crystal	symmetry	case	method	remark	result
GeSi2N4	No. 6	indium-on-silicon substitution (In_Si) (site 1 of 4), site fraction 1/8	PBE	doubtful: it includes the strain energy of another functional's geometry	energy of substitution 6.0 eV
MgCo6Ge6	No. 191	-	r²SCAN	-	heat of formation -0.1 eV per atom
GaB2As3	No. 156	neutral hydrogen at an interstitial site (H_i), 24-atom supercell, elemental reference states	PBEsol	-	energy of formation 1.1 eV
LiSbSn2O6	R3	neutral Sn vacancy (site 1 of 2), 30-atom cell, from the pure elements	r²SCAN	doubtful: it includes the strain energy of another functional's geometry	energy of formation 3.3 eV